Computed values

indium sulfide (InS), 2D slab
functional: LDA
m$_{h}$* (harmonic average over directions): 0.537 m₀

Cd2SeTe in P4/mmm, at 1.5 GPa
functional: r²SCAN
elastic stiffness constant C$_{13}$: 43.04 GPa
elastic stiffness constant C$_{33}$: 117.0 GPa
elastic stiffness constant C$_{44}$: 26.08 GPa
ν$_{H}$: 0.309
v$_{L}$ (polycrystal): 3.872 km s⁻¹
polycrystalline transverse sound velocity: 2.034 km s⁻¹